Simulation summary

alpha-cristobalite SiO2 (101) surface carrying 4.9 × 10¹⁴ single silanols/cm², band of the C-C stretch of CH bonded to two C and Ru (mixed with the bend of CH bonded to two C and Ru; the higher in wavenumber of 2 such; 2 modes per cell) at the reacting site before the step O-Ru(C5H5)* + H2O → O-Ru(OH)* + CpH (earlier: RuCp2 binds at O-H and loses Cp as CpH), 1.6 nm² surface cell / DFT (PBEsol) (remark: not checked against measurements; rough, from few k-points) / infrared intensity per cell, sum of the two in-plane polarizations: 2.5 km/mol